Q: What does PBEsol on HSE06 geometries give for Cu on Zn's site next to Si on Zn's site in wurtzite ZnO (P63mc) (charge +2, spin 1/2, about C1 symmetry, nucleus: O with 1 Cu at 1.88 Å and 3 Zn at 1.98 to 2.00 Å, 1.88 Å from the atom with the most spin)?
A: The isotropic hyperfine parameter a for ¹⁷O is -9.03 MHz, the ¹⁷O anisotropic HFCC A_aniso (A∥ = A_iso + 2A_aniso) is -15.4 MHz, the ¹⁷O quadrupole coupling constant is -1.67 MHz and the integrated spin magnetization in the atom's Voronoi volume is 0.093 electrons.

Task: estimate the r2SCAN result for a pair made of a substitutional F impurity at the O site and antisite Si on the Hf sublattice in zircon-type HfSiO4 (charge 0, C1 symmetry, atom: the defect's F, with 1 Si and 1 Hf as neighbours).
Answer: Si–F–Hf bond angle 100 deg

Q: What does TASK on r²SCAN geometries give for InAs:Sc (F-43m, N_Sc = 5.6×10²⁰ cm⁻³, 3.12% of In sites) (without spin-orbit coupling, r2SCAN+rVV10 cell size and shape kept as before doping, periodically spaced neutral dopants) (remark: not checked against measurements)?
A: The ratio of free-carrier concentration in the host bands to dopant concentration is 0.00.

Task: estimate the binary-encounter-Bethe (BEB) theory on G0W0 levels//ωB97X-D3(BJ) result for gaseous SnCl2(NHMe2) (name: dichloro(dimethylamine)tin) (remark: not checked against measurements).
Answer: electron-impact ionisation rate coefficient for Maxwellian electrons at kT = 2 eV 6.9e-16 m³/s, electron-impact ionisation rate coefficient for Maxwellian electrons at kT = 3 eV 5.2e-15 m³/s, electron-impact ionisation rate coefficient for Maxwellian electrons at kT = 5 eV 3.2e-14 m³/s and electron-impact ionisation rate coefficient for Maxwellian electrons at kT = 10 eV 1.5e-13 m³/s

Q: What does r²SCAN+rVV10 give for the band of the scissor of NH2 bonded to Ru and Si (one mode per cell) at the reacting site after the step Ru(dmbd)(CO)3 → Ru(dmbd)(CO)2* + CO (dmbd = 2,3-dimethylbutadiene) on (0001) face of beta-Si3N4 carrying 6.0 NH2 sites and 6.0 NH sites per nm² (1.5 nm² per periodic cell) (remark: such values missed their lab check in r2SCAN+rVV10; the product may have lower forms)?
A: The harmonic normal-mode frequency is 1588 cm^-1 and the harmonic wavenumber ν̃ of the deuterated analogue (D instead of H) is 1168 cm^-1.

Task: estimate the r2SCAN result for a Zn atom (bonded to 4 O; 3.52 Å from the defect) at an O vacancy (charge +2; the missing O was bonded to 2 Ga and 1 Zn; nearest metals Zn at 2.2 Å, Ga at 2.7 Å, Ga at 3.3 Å, Ga at 3.5 Å and Zn at 3.5 Å) in amorphous Ga-Zn-O with Ga:Zn = 2:1 (remark: such values missed their lab check; a learned potential made the glass).
Answer: QCC C_Q for Zn-67 -10.6 MHz and ηQ 0.75

Task: estimate the HSE06 at r²SCAN's lattice result for a substitutional Al impurity at the In site in c-In2O3 (defect charge 0, S6 point symmetry).
Answer: mean Al–O distance (defect Al to 6 O neighbours) 1.991 Å

Q: What does B2GP-PLYP-D3(BJ)//ωB97X-D3(BJ) give for the gas-phase dissociation VEt4 → VEt3 + C2H5 (remark: not checked against measurements)?
A: The D_0 is 2.17 eV.

Task: estimate the HSE06 on r²SCAN geometries result for an O atom (bonded to 2 Ga and 1 Zn; 2.89 Å from the defect) at interstitial H (charge -1; as H on metal; nearest metals Ga at 1.6 Å, Ga at 2.5 Å, Zn at 2.7 Å, Ga at 2.8 Å and Zn at 3.0 Å) in amorphous Ga-Zn-O with Ga:Zn = 1:1 (remark: such values missed their lab check; a learned potential made the glass; usually not the lowest form at this charge; includes a lasting rearrangement of the glass).
Answer: ¹⁷O quadrupole coupling C_Q (eQV_zz/h) 5.49 MHz

Q: What does r2SCAN give for hexagonal Si (P63/mmc) (hexagonal-diamond structure, in tension along [2-1-10], other stresses relaxed)?
A: The length of the most stretched Si–Si bond at 0% tensile strain is 2.351 Å, the length of the most stretched Si–Si bond at 1% tensile strain is 2.360 Å, the length of the most stretched Si–Si bond at 2.5% tensile strain is 2.374 Å, the length of the most stretched Si–Si bond at 5% tensile strain is 2.399 Å, the length of the most stretched Si–Si bond at 7.5% tensile strain is 2.425 Å and the length of the most stretched Si–Si bond at 10% tensile strain is 2.451 Å.

Q: What does ωB97M-V//ωB97X-D3(BJ) give for gaseous Si(OMe)3(Me-amd) (name: (N,N'-dimethylacetamidinato)trimethoxysilane) (remark: the ion is at best metastable)?
A: The excess-electron orbital RMS radius (optimised anion) is 1.9 Å.

Task: estimate the B3LYP-D4/C-PCM result for the third transition state in the aqueous oxidation of the Si-Si bond of Si(OH)3-SiH2CH3 (a cluster model of carbon-doped silicon) by peracetic acid (3 further explicit waters, etchant at 1 mol/L, multistep oxidation; at this point: Si-O forms, Si-Si breaks, O-O breaks and H transfer).
Answer: Si(central)–Si(leaving) bond length 2.419 Å and modulus of the imaginary frequency ωi 440 cm^-1

Q: What does LC-ωPBE-D3(BJ)/SMD//B3LYP-D4 give for the aqueous cleavage of the Sn-N bond of SnF3-NHSn(OH)3 (a cluster model of the oxidised surface of a nitride of Sn) by H3PO4 (3 further explicit waters, etchant at 1 mol/L, a path on which the metal first binds the new group) (remark: this method missed its lab check; the metal has fewer neighbors than in many solids, so may react far more easily than its film; the metal may hold too few waters; ωB97M-V's barriers on metals are below measured ones; forms with a further bridge, which can be much lower, were left out)?
A: The ΔG‡ at 25 °C (maximum rise in G from the reactants or any prior minimum) is 98.1 kJ/mol and the log10 of the Eyring rate constant per bond (s⁻¹) at 25 °C and 1 M etchant is -4.4.

Task: estimate the rev-vdW-DF2 result for gaseous Mg2(thd)2(dmamp)2 (from the crystal with space group P-1, 1 formula unit per primitive cell).
Answer: lowest harmonic wavenumber 7 cm^-1

Q: What does r2SCAN give for an O atom (bonded to 3 In; to 4 In without the defect; 2.00 Å from the defect) at an O vacancy with one H 3.2 Å away (charge -1; as H on metal; the missing O was bonded to 4 In; the metals nearest to the vacant site are In at 1.8 Å, In at 1.8 Å, In at 2.4 Å, In at 3.8 Å and In at 3.8 Å) in amorphous In-Ga-O with In:Ga = 3:1 (remark: not checked against measurements; a learned potential made the glass; metals trap two of the electrons, and in HSE06 such forms are almost never as stable as charge +1; without the cell's charged background, about 0.2 eV higher per unit of positive charge; with the core hole its sign may differ)?
A: The initial-state chemical shift of the O 1s binding energy from its mean in the defect-free film is -0.88 eV and the ΔEB(O 1s, initial state) with respect to the same site in the defect-free cell is -0.80 eV.

Task: estimate the ωB97M-V//ωB97X-D3(BJ) result for the homogeneous gas reaction in which RhCl(CO) oxidatively adds H2S to afford RhH(SH)Cl(CO).
Answer: Eckart tunneling correction factor for the highest transition state on the singlet pathway at 100 °C 1, Eckart tunneling correction factor for the highest transition state on the singlet pathway at 200 °C 1, Eckart tunneling correction factor for the highest transition state on the singlet pathway at 300 °C 1 and Eckart tunneling correction factor for the highest transition state on the singlet pathway at 400 °C 1

Task: estimate the LAK on r²SCAN geometries result for an O atom (bonded to 3 In and 1 Zn; 2.74 Å from the defect) at an O vacancy (charge +2; the missing O was bonded to 1 In and 3 Zn; nearest metals Zn at 1.9 Å, Zn at 2.4 Å, Zn at 2.4 Å, In at 2.6 Å and Zn at 3.1 Å) in amorphous indium gallium zinc oxide with an atomic ratio of In:Ga:Zn = 2:1:2 (remark: such values missed their lab check; a learned potential made the glass).
Answer: ¹⁷O quadrupole coupling C_Q (eQV_zz/h) -2.39 MHz

Q: What does r²SCAN ΔSCF give for an O atom (neighbours Ga at 1.80 Å (which has 4 O), Ga at 1.89 Å (5 O), In at 2.13 Å (6 O); 3.46 Å from the defect) at an O vacancy holding one H (charge +1; as H on metal; the missing O was bonded to 1 In, 2 Ga and 1 Zn; nearest metals Ga at 1.8 Å, Zn at 1.8 Å, In at 2.2 Å, Ga at 2.9 Å and In at 3.7 Å) in amorphous indium gallium zinc oxide with an atomic ratio of In:Ga:Zn = 2:1:1 (remark: not checked against measurements; a learned potential made the glass; without the cell's charged background, about 0.2 eV higher per unit of positive charge)?
A: The O 1s XPS binding energy shift vs. the mean over O atoms in the defect-free film is -0.28 eV.

Task: estimate the rev-vdW-DF2 result for the reaction SiH3Cl* → SiH3* + Cl* on Si-terminated MnP-type RhSi(011) (axes b < a < c) precovered with 8.8 Cl per nm² (slab cell with a surface area of 1.58 nm²) (remark: not checked against measurements).
Answer: ΔE_rxn (species adsorbed separately) -0.33 eV

Task: estimate the RPBE//rev-vdW-DF2 result for the reaction Rh(cod)(Cp)* → Rh(Cp)* + cod* on Rh(111) precovered with 5.1 H per nm² (1.57 nm² cell, cod: 1,5-cyclooctadiene) (remark: DFT didn't follow the whole path; the reactant is unbound in this method, so this means little).
Answer: intrinsic activation energy of the surface step, from the adsorbed reactant 1.97 eV

Q: What does r²SCAN molecular dynamics give for the recoil ejection of HfF from the surface of rearranged form of amorphous HfO2 with F, then modified (O replaced by 2 F: 1.7 per nm²) (16.27 eV recoil of HfF as a whole along the outward surface normal, with 1 Hf-O and 6 Hf-F bonds to the surface and Hf 1.76 Å below the highest atom, 1.19 nm² cell, 0 K, single trajectory) (remark: may be off, as the trajectory didn't conserve energy well; a learned potential made the glass)?
A: The rise in potential energy 14.39 fs into the simulation is 1.33 eV, the rise in potential energy 28.76 fs into the simulation is 3.32 eV, the rise in potential energy 43.95 fs into the simulation is 5.55 eV, the rise in potential energy 63.66 fs into the simulation is 6.78 eV, the rise in potential energy 88.55 fs into the simulation is 6.90 eV and the rise in potential energy 115.1 fs into the simulation is 8.64 eV.

Q: What does PBEsol ΔSCF on HSE06 geometries give for an Al atom (bonded to 1 H at 1.67 Å and 4 O at 1.82 to 1.93 Å; bonded to the added H; 2.0 Å into the amorphous Al2O3 from the interface at the Ga face (0001) of GaN) at an O vacancy with added 2 H (charge 0; 0.7 Å into the amorphous Al2O3 from the interface at the Ga face (0001) of GaN) in a stack of Al2O3 on GaN(0001) (remark: atoms' shifts narrowly missed their lab check; one small model of the interface; the glass has partly ordered; the frozen core made Al's shifts 12% off in test molecules)?
A: The Al 2p chemical shift from the average binding energy in the bulk-like region of the amorphous Al2O3 in the absence of the defect is -0.47 eV, the initial-state component of the Al 2p binding-energy shift, referenced to the average peak position inside the pristine a-Al2O3 is -0.13 eV and the Al 2p final-state shift, referenced to the mean peak position in the interior of the pristine amorphous Al2O3 is -0.34 eV.

Task: estimate the r²SCAN+rVV10 result for the reaction O-H* + Mn(MeCp)(CO)3 → O-Mn(CO)3* + MeCpH (first ligand exchange) on α-cristobalite SiO2(101) with 4.9 single silanols per nm² (1.63 nm² cell).
Answer: d(H–C) at the TS (bond formed) 1.28 Å, d(Mn–O) at the TS (bond formed) 2.01 Å, transition-state interatomic distance of the O–H bond broken in the reaction 1.34 Å, length of the shortest of 5 scissile Mn–C bonds in the TS geometry 2.32 Å, length of the longest of 5 scissile Mn–C bonds in the TS geometry 3.15 Å and lower bound on the TS imaginary frequency 782 cm^-1

Q: What does r²SCAN with a full core hole give for an O atom (neighbours Ga at 1.91 Å (which has 5 O), Zn at 1.97 Å (4 O), Ga at 1.98 Å (4 O), In at 2.23 Å (6 O); 2.34 Å from the defect) at an O vacancy (charge 0; the missing O was bonded to 1 In, 2 Ga and 1 Zn; nearest metals In at 1.6 Å, Ga at 1.6 Å, Ga at 2.7 Å, Zn at 3.1 Å and Ga at 3.2 Å) in amorphous indium gallium zinc oxide with an atomic ratio of In:Ga:Zn = 3:2:1 (broadening of 1 eV, energy axis shifted so the ZnO peak matches experiment) (remark: such values missed their lab check; a learned potential made the glass; the structure isn't a minimum in HSE06)?
A: The O K-edge absorption threshold (taken at a cross-section of 0.25 Mb) is 532.40 eV, the O K-edge XAS intensity-weighted average energy (IWAE, 528–548 eV) is 538.81 eV, the O K-edge XAS peak position (1st of 3 peaks) is 534.9 eV, the O K-edge photoabsorption peak location (no. 2 of 3) is 537.8 eV and the O K-edge absorption peak energy (3rd of 3 peaks) is 540.1 eV.

Task: estimate the r²SCAN with HSE06 band edges result for a substitutional Ag impurity at the Zr site in ordered Hf0.5Zr0.5O2 (P-1) (ordered alloy) (remark: such peaks were too low in GaN).
Answer: luminescence band maximum for radiative capture of a hole by the defect with charge -3 2.07 eV

Q: What does harmonic transition-state theory on optB88-vdW//rev-vdW-DF2 give for bond scission in SiH3Cl* yielding SiH2Cl* + H* on Si-terminated NiSi2(111) after adsorption of an additional 15.6 Si atoms nm⁻² (slab cell with a surface area of 1.15 nm²) (remark: the same calculation in rev-vdW-DF2 missed its lab check on clean surfaces' barriers)?
A: The log10 of the rate constant of the forward reaction in s⁻¹ at 200 °C is 3.6, the log10 of the rate constant of the forward reaction in s⁻¹ at 300 °C is 5.0, the log10 of the rate constant of the forward reaction in s⁻¹ at 400 °C is 5.9 and the log10 of the reactive sticking coefficient at 300 °C is -7.2.

Q: What does DD-PBE0 on HSE06 geometries give for a pair made of a substitutional C impurity at the P site and a missing P atom in InP (charge +1, spin 1/2, about Cs symmetry, nucleus: In with 3 P at 2.52 Å, 4.43 Å from the atom with the most spin, mean of 2 alike) (remark: this charge is never the stable one; the isotropic part lacks core polarization)?
A: The indium-115 isotropic HFC constant is 84.6 MHz and the axial component of the ¹¹⁵In hyperfine tensor, (A∥ − a_iso)/2 is 38.5 MHz.

Q: What does PBE0-D3(BJ)/SMD//B3LYP-D4 give for Si–Ge bond cleavage in SiH(GeH3)(OH)-GeH3 (a cluster model of SiGe) by HF together with H3O⁺ in aqueous solution (3 extra explicit H2O, [preassociated etchant] = 1 M, associative mechanism) (remark: this method missed its lab check; ωB97M-V's barriers for Ge and SiGe are far above those from measured etch rates)?
A: The ΔG‡ at 25 °C (maximum rise in G from the reactants or any prior minimum) is 97.8 kJ/mol and the log10 of the per-bond transition state theory rate in s⁻¹ at 25 °C with 1 M preformed etchant complex is -4.3.

Task: estimate the r²SCAN ΔSCF result for an O atom (neighbours Ga at 1.81 Å (which has 4 O), Ga at 1.88 Å (5 O), In at 2.14 Å (6 O)) in amorphous In-Ga oxide (In:Ga = 1:2) (defect-free, quenched sample 6) (remark: not checked against measurements; a learned potential made the glass).
Answer: O 1s XPS binding energy shift vs. the mean over O atoms in the defect-free film -0.37 eV

Q: What does RPBE//rev-vdW-DF2 give for the elementary step MoBr4(ads) + H(ads) → MoBr3(ads) + HBr(ads) on tetragonal MoSi2(112) (Si termination) precovered with 7.3 H nm⁻² (slab cell with a surface area of 1.24 nm²) (remark: the surface itself rearranges; the layer rearranges into a higher form than its reference, and a lower one may exist; only an estimate, as no saddle converged)?
A: The activation energy relative to the separately adsorbed reactants is 1.75 eV.

Task: estimate the rev-vdW-DF2 result for Mo(PhEt)2 adsorbed on Mo(321) precovered with 5.4 CO per nm² (1.67 nm² cell, PhEt: ethylbenzene) (remark: an adsorbate's ring lies on the surface, and has nearly left its metal).
Answer: shortest molybdenum-molybdenum bond from adsorbate to surface 2.57 Å, shortest C-Mo distance (adsorbate C, surface Mo) 2.18 Å, largest C-C bond length inside the adsorbate 1.54 Å and max. Mo-C bond length (adsorbate) 2.67 Å

Q: What does collision-limit rate theory on ωB97M-V//ωB97X-D3(BJ) give for Mo(NH2)2Cl2 + NH3 → Mo(NH2)3Cl + HCl (gas-phase protonolysis) (remark: this method missed its lab check on rates; no saddle was found, and the real rate may be far lower; the pair may be trapped as a complex)?
A: The log10 of an upper limit on the rate constant (cm³ molecule⁻¹ s⁻¹) at 100 °C in the high-pressure limit is -19.6, the log10 of an upper limit on the rate constant (cm³ molecule⁻¹ s⁻¹) at 200 °C in the high-pressure limit is -17.4, the log10 of an upper limit on the rate constant (cm³ molecule⁻¹ s⁻¹) at 300 °C in the high-pressure limit is -16.0 and the log10 of an upper limit on the rate constant (cm³ molecule⁻¹ s⁻¹) at 400 °C in the high-pressure limit is -14.9.